{"compound": "amorphous Ga2O3", "system": "Ga atom (bonded to 5 O at 1.86 to 2.01 Å), defect-free, quenched sample 7", "method": "LAK on r2SCAN geometries", "remark": "such values missed their lab check; a learned potential made the glass", "quadrupole coupling C_Q of ⁷¹Ga [MHz]": -6.7}
{"compound": "a-Ga-Zn-O (cation ratio Ga:Zn = 2:1)", "system": "Ga atom (bonded to 5 O; 2.48 Å from the defect) at an O vacancy holding two H (charge +2; as one H on metal and a hydroxyl; the missing O was bonded to 2 Ga and 1 Zn; nearest metals Zn at 1.7 Å, Ga at 1.8 Å, Ga at 3.1 Å, Ga at 3.3 Å and Ga at 3.3 Å)", "method": "DFT (r2SCAN)", "remark": "such values missed their lab check; a learned potential made the glass; includes a lasting rearrangement of the glass", "quadrupole coupling C_Q of ⁷¹Ga [MHz]": 18.5, "field-gradient asymmetry η": 0.34}